formula; case; theory; remark; result
reaction SiCl* → Cl* + Si* on Mo/Si-terminated tetragonal MoSi2(110); -; harmonic transition-state theory on RPBE//rev-vdW-DF2; an earlier saddle may be higher; "log10(k_f/s⁻¹) at 200 °C 9.3; log10(k_f/s⁻¹) at 300 °C 9.8; log10(k_f/s⁻¹) at 400 °C 10.2; common logarithm of the rate constant of the back reaction in s⁻¹ per site, at 300 °C and unit coverages 8.4"
surface reaction between Al(CH3)3* and MoO2Cl2* giving Al(CH3)3Cl* and MoO2Cl* on molybdenum (110); -; harmonic transition-state theory on r2SCAN+rVV10//rev-vdW-DF2; "the same calculation in rev-vdW-DF2 missed its lab check on barriers; only an estimate, as no saddle converged"; "base-10 logarithm of the per-site forward rate constant in s⁻¹ at 200 °C and unit coverages 2.9; base-10 logarithm of the per-site forward rate constant in s⁻¹ at 300 °C and unit coverages 4.7; base-10 logarithm of the per-site forward rate constant in s⁻¹ at 400 °C and unit coverages 5.9"
CH2CO* → CHCO* + H* on Ru(10-11); -; harmonic transition-state theory on r2SCAN+rVV10//rev-vdW-DF2; the same calculation in rev-vdW-DF2 missed its lab check on barriers; "log10(k_f/s⁻¹) at 200 °C 9.0; log10(k_f/s⁻¹) at 300 °C 9.8; log10(k_f/s⁻¹) at 400 °C 10.3; common logarithm of the rate constant of the back reaction in s⁻¹ per site, at 300 °C and unit coverages 5.2; log10 of the reactive sticking probability at 300 °C 0.0"
the reaction N(CH3)3* → CH3N(CH2)CH3* + H* on Cu(111); -; harmonic transition-state theory on RPBE//rev-vdW-DF2; the reactant is unbound in this method, so this means little; "log10(k_f/s⁻¹) at 200 °C 4.7; log10(k_f/s⁻¹) at 300 °C 6.3; log10(k_f/s⁻¹) at 400 °C 7.4"
elementary step SiH3N(CH3)2* → SiH2N(CH3)2* + H* on the Si-terminated (210) surface of HfSi (cell with b < c < a); -; harmonic transition-state theory on rev-vdW-DF2; this method missed its lab check on barriers; "log10(k_f/s⁻¹) at 200 °C 12.8; log10(k_f/s⁻¹) at 300 °C 12.9; log10(k_f/s⁻¹) at 400 °C 12.9; common logarithm of the rate constant of the back reaction in s⁻¹ per site, at 300 °C and unit coverages 10.4; log10 of the reactive sticking probability at 300 °C 0.0"
the reaction SiH3Cl* → SiH3* + Cl* on Si-terminated IrSi(011) (axes b < a < c); -; harmonic transition-state theory on RPBE//rev-vdW-DF2; "no saddle, as the path falls straight to the products; further bonds break past the saddle; the reactant is unbound in this method, so this means little"; "log10(k_f/s⁻¹) at 200 °C 11.2; log10(k_f/s⁻¹) at 300 °C 11.3; log10(k_f/s⁻¹) at 400 °C 11.3"
the reaction CH3CH* → CH3* + CH* on Si-terminated NiSi2(111); -; harmonic transition-state theory on RPBE//rev-vdW-DF2; -; "log10(k_f/s⁻¹) at 200 °C -7.7; log10(k_f/s⁻¹) at 300 °C -4.0; log10(k_f/s⁻¹) at 400 °C -1.4; common logarithm of the rate constant of the back reaction in s⁻¹ per site, at 300 °C and unit coverages -5.9"
NHNH* → 2 NH* on N/Ti-terminated TiN(100); -; harmonic transition-state theory on r2SCAN+rVV10//rev-vdW-DF2; the same calculation in rev-vdW-DF2 missed its lab check on barriers; "log10(k_f/s⁻¹) at 200 °C -1.6; log10(k_f/s⁻¹) at 300 °C 1.2; log10(k_f/s⁻¹) at 400 °C 3.2; common logarithm of the rate constant of the back reaction in s⁻¹ per site, at 300 °C and unit coverages -3.0; log10 of the reactive sticking probability at 300 °C 0.0"
formation of SiH3* and H* from SiH4* on the Co/Si-terminated CoSi(100) slab with Cl preadsorbed at an areal density of 8.5 nm⁻²; in-plane cell area 1.17 nm²; harmonic transition-state theory on optB88-vdW//rev-vdW-DF2; "the same calculation in rev-vdW-DF2 missed its lab check on clean surfaces' barriers; the surface itself rearranges"; "log10(k_f/s⁻¹) at 200 °C -0.7; log10(k_f/s⁻¹) at 300 °C 1.3; log10(k_f/s⁻¹) at 400 °C 2.6; common logarithm of the rate constant of the back reaction in s⁻¹ per site, at 300 °C and unit coverages 9.4; log10(reaction probability per collision from the gas) at 300 °C, site blocking by the layer ignored -10.2"
loss of one H atom from adsorbed HCHO to the surface, forming HCO* and H*, on Si-terminated TiSi2 (C54) (111); -; harmonic transition-state theory on rev-vdW-DF2; this method missed its lab check on barriers; "log10(k_f/s⁻¹) at 200 °C 4.4; log10(k_f/s⁻¹) at 300 °C 5.9; log10(k_f/s⁻¹) at 400 °C 7.0; common logarithm of the rate constant of the back reaction in s⁻¹ per site, at 300 °C and unit coverages 7.2; log10 of the reactive sticking probability at 300 °C 0.0"
CH2CHCH* → CHCHCH* + H* on Ni(111); -; harmonic transition-state theory on RPBE//rev-vdW-DF2; -; "log10(k_f/s⁻¹) at 200 °C 8.9; log10(k_f/s⁻¹) at 300 °C 9.6; log10(k_f/s⁻¹) at 400 °C 10.2; common logarithm of the rate constant of the back reaction in s⁻¹ per site, at 300 °C and unit coverages 8.4"
CCHCHCO* dissociation to CCHCHC* + O* on O/Rh(111) with an initial coverage of 6.0 O atoms/nm²; in-plane cell area 1.01 nm²; harmonic transition-state theory on rev-vdW-DF2; "this method missed its lab check on clean surfaces' barriers; the layer rearranges into a higher form than its reference, and a lower one may exist"; "log10(k_f/s⁻¹) at 200 °C -9.0; log10(k_f/s⁻¹) at 300 °C -5.2; log10(k_f/s⁻¹) at 400 °C -2.5; common logarithm of the rate constant of the back reaction in s⁻¹ per site, at 300 °C and unit coverages -0.8"
the reaction Ta(N(CH3)2)2(NH)* → Ta(N(CH3)2)2* + NH* on N-terminated ε-TaN(10-11); -; harmonic transition-state theory on rev-vdW-DF2; "this method missed its lab check on barriers; the saddle has no imaginary mode on a rigid slab; the barrier may be too low, as DFT didn't follow the whole path"; "log10(k_f/s⁻¹) at 200 °C 0.0; log10(k_f/s⁻¹) at 300 °C 2.3; log10(k_f/s⁻¹) at 400 °C 3.9; common logarithm of the rate constant of the back reaction in s⁻¹ per site, at 300 °C and unit coverages 6.2"
the reaction Ir(CH2CHCHCH2)(Cp)* + O* → Ir(CH2CHCCH2)(Cp)* + OH* on Ir(111); -; harmonic transition-state theory on optB88-vdW//rev-vdW-DF2; "the same calculation in rev-vdW-DF2 missed its lab check on barriers; a lower path, on which other bonds change too, may exist; no saddle was found on the path"; "base-10 logarithm of the per-site forward rate constant in s⁻¹ at 200 °C and unit coverages 8.6; base-10 logarithm of the per-site forward rate constant in s⁻¹ at 300 °C and unit coverages 9.6; base-10 logarithm of the per-site forward rate constant in s⁻¹ at 400 °C and unit coverages 10.3; common logarithm of the rate constant of the back reaction in s⁻¹ per site, at 300 °C and unit coverages -14.7"
decomposition of chemisorbed or physisorbed AlHBr2 to surface-bound AlHBr and Br on Al/Sc-terminated Al3Sc(111); -; harmonic transition-state theory on r2SCAN+rVV10//rev-vdW-DF2; "the same calculation in rev-vdW-DF2 missed its lab check on barriers; the saddle has no imaginary mode on a rigid slab; the saddle is mainly another motion than the bond's breaking"; "log10(k_f/s⁻¹) at 200 °C 11.1; log10(k_f/s⁻¹) at 300 °C 11.2; log10(k_f/s⁻¹) at 400 °C 11.3; common logarithm of the rate constant of the back reaction in s⁻¹ per site, at 300 °C and unit coverages 8.9; log10 of the reactive sticking probability at 300 °C 0.0"
the reaction CH3C(CH3)C(CH3)CH3* → CH3C(CH2)C(CH3)CH3* + H* on Al-terminated RuAl(100); -; harmonic transition-state theory on optB88-vdW//rev-vdW-DF2; the same calculation in rev-vdW-DF2 missed its lab check on barriers; "log10(k_f/s⁻¹) at 200 °C 3.5; log10(k_f/s⁻¹) at 300 °C 5.2; log10(k_f/s⁻¹) at 400 °C 6.3; common logarithm of the rate constant of the back reaction in s⁻¹ per site, at 300 °C and unit coverages 0.7; log10 of the reactive sticking probability at 300 °C -7.1"
the reaction Mo(NH)F4* → MoF4* + NH* on Mo/N-terminated β-Mo2N(001); -; harmonic transition-state theory on r2SCAN+rVV10//rev-vdW-DF2; the same calculation in rev-vdW-DF2 missed its lab check on barriers; "log10(k_f/s⁻¹) at 200 °C -3.7; log10(k_f/s⁻¹) at 300 °C -0.7; log10(k_f/s⁻¹) at 400 °C 1.4"
the reaction TiCpCl3* + AlH3* → TiCpCl2* + AlH3Cl* on Al-terminated γ-TiAl(110); -; harmonic transition-state theory on optB88-vdW//rev-vdW-DF2; "the same calculation in rev-vdW-DF2 missed its lab check on barriers; the path may rise further; only an estimate, as no saddle converged; further bonds break past the saddle"; "base-10 logarithm of the per-site forward rate constant in s⁻¹ at 200 °C and unit coverages 8.8; base-10 logarithm of the per-site forward rate constant in s⁻¹ at 300 °C and unit coverages 9.4; base-10 logarithm of the per-site forward rate constant in s⁻¹ at 400 °C and unit coverages 9.8"
the reaction SiFI2* → SiFI* + I* on Ni/Si-terminated NiSi(111); -; harmonic transition-state theory on RPBE//rev-vdW-DF2; -; "log10(k_f/s⁻¹) at 200 °C 11.3; log10(k_f/s⁻¹) at 300 °C 11.5; log10(k_f/s⁻¹) at 400 °C 11.7"
reaction HCl* → Cl* + H* on Al/Ni-terminated NiAl(110) precovered with 8.5 Cl per nm²; in-plane cell area 0.94 nm²; harmonic transition-state theory on optB88-vdW//rev-vdW-DF2; "the same calculation in rev-vdW-DF2 missed its lab check on clean surfaces' barriers; the barrier may be too high, as the path starts above the reactants' lowest state"; "log10(k_f/s⁻¹) at 200 °C 0.1; log10(k_f/s⁻¹) at 300 °C 2.0; log10(k_f/s⁻¹) at 400 °C 3.3; common logarithm of the rate constant of the back reaction in s⁻¹ per site, at 300 °C and unit coverages 5.9; log10(reaction probability per collision from the gas) at 300 °C, site blocking by the layer ignored -10.4"
the reaction SiI3N(C(CH3)(NCH3))(CH3)* → Me-amd* + SiI3* on Si-terminated CoSi2(111); Me-amd: N,N'-dimethylacetamidinate; harmonic transition-state theory on optB88-vdW//rev-vdW-DF2; "the same calculation in rev-vdW-DF2 missed its lab check on barriers; a lower, chelated state may have been missed; only an estimate, as no saddle converged"; "log10(k_f/s⁻¹) at 200 °C 6.8; log10(k_f/s⁻¹) at 300 °C 7.8; log10(k_f/s⁻¹) at 400 °C 8.5"
SiI2N(CH3)2_ads → SiIN(CH3)2_ads + I_ads on silicon-terminated TaSi2(10-12); -; harmonic transition-state theory on rev-vdW-DF2; this method missed its lab check on barriers; "log10(k_f/s⁻¹) at 200 °C 9.7; log10(k_f/s⁻¹) at 300 °C 10.2; log10(k_f/s⁻¹) at 400 °C 10.6"
the reaction AlCl3* → AlCl2* + Cl* on Al-terminated Al3Ti(110); -; harmonic transition-state theory on r2SCAN+rVV10//rev-vdW-DF2; the same calculation in rev-vdW-DF2 missed its lab check on barriers; "log10(k_f/s⁻¹) at 200 °C 9.7; log10(k_f/s⁻¹) at 300 °C 10.3; log10(k_f/s⁻¹) at 400 °C 10.7; common logarithm of the rate constant of the back reaction in s⁻¹ per site, at 300 °C and unit coverages 11.7; log10 of the reactive sticking probability at 300 °C 0.0"
SiH2Cl* dissociation to SiH2* + Cl* on Si-terminated PtSi(011) (cell axes ordered b < a < c); -; harmonic transition-state theory on optB88-vdW//rev-vdW-DF2; "the same calculation in rev-vdW-DF2 missed its lab check on barriers; no saddle, as the path falls straight to the products"; "log10(k_f/s⁻¹) at 200 °C 8.1; log10(k_f/s⁻¹) at 300 °C 8.7; log10(k_f/s⁻¹) at 400 °C 9.2; common logarithm of the rate constant of the back reaction in s⁻¹ per site, at 300 °C and unit coverages 6.7"